First-principles data

compound & system & method & remark & result \\
\hline
dried amorphous SiO$_2$ substrate with exposed, strained silicon sites and 1.4 × 10¹⁴ free OH groups per cm² & Si atom (bonded to 2 N and 2 C) of intact adsorbed SiMe2(NMe2)2, coverage 0.69 × 10¹⁴ cm⁻² & PBEsol ΔSCF on r²SCAN+rVV10 geometries & its lab check passed, but had no case like this; one small patch, and a learned potential made the glass; the surface is metastable, as it has a lower form & Si 2p3/2 XPS binding energy referred to the vacuum level of the surface before adsorption and calibrated to a single measured peak 107.33 eV; Si 2p3/2 core-level shift with respect to the substrate line -1.24 eV \\
bare Si(100), with buckled dimers (p(2×2)) & surface Si atom (bonded to 3 Si, and to C of the adsorbate; 0.4 Å below the adsorbate-free surface's top heavy atom; one of 2 alike) beside intact adsorbed CH2, coverage 0.85 per nm² & r²SCAN ΔSCF on r²SCAN+rVV10 geometries & - & Si 2p3/2 XPS binding energy referred to the vacuum level of the surface before adsorption and calibrated to a single measured peak 104.08 eV; Si 2p3/2 core-level shift with respect to the substrate line -0.17 eV; initial-state component of the Si 2p3/2 binding energy shift with respect to the substrate line -0.19 eV; final-state (screening) contribution to the Si 2p3/2 binding energy shift from the substrate line 0.02 eV \\